{"formula": "(110)-oriented FeCo2Ni3 surface", "sg": "P4mm", "case": "film 6.9 angstroms in thickness", "xc": "r²SCAN", "remark": "doubtful: it includes the strain energy of another functional's geometry", "surface energy [J/m²]": 2.5}
{"formula": "(110)-oriented Nb surface", "sg": "Im-3m", "case": "film 9.2 angstroms in thickness", "xc": "GGA-PBE", "remark": "doubtful: it includes the strain energy of another functional's geometry", "surface energy [J/m²]": 2.1, "observed": "Nb (Im-3m): mean surface energy = 2.1 J/m² (high temperature, near melting point)"}
{"formula": "(110)-oriented TaTe4 surface", "sg": "P4/mcc", "case": "film 13.8 angstroms in thickness", "xc": "GGA-PBEsol", "surface energy [J/m²]": 0.3}
{"formula": "(001)-oriented alpha-WSi2 surface", "case": "film 15.7 angstroms in thickness", "xc": "r²SCAN", "remark": "doubtful: it includes the strain energy of another functional's geometry", "surface energy [J/m²]": 2.6}
{"formula": "AuInTe2", "sg": "R3m", "case": "(11-20) surface, 6.9 Å film", "xc": "PET-OMAD-S (machine-learned potential)", "surface energy [J/m²]": 0.2}
{"formula": "(010)-oriented Ga3AsSb2 surface", "sg": "Imm2", "case": "film 19.0 angstroms in thickness", "xc": "r²SCAN", "surface energy [J/m²]": 0.6}
{"formula": "(110)-oriented BeTe surface", "sg": "F-43m", "case": "film 5.9 angstroms in thickness", "xc": "GGA-PBEsol", "surface energy [J/m²]": 0.6}
{"formula": "(010)-oriented AlGa5As6 surface", "sg": "Cm", "case": "film 18.3 angstroms in thickness", "xc": "PET-OMat-S (machine-learned potential)", "surface energy [J/m²]": 0.5}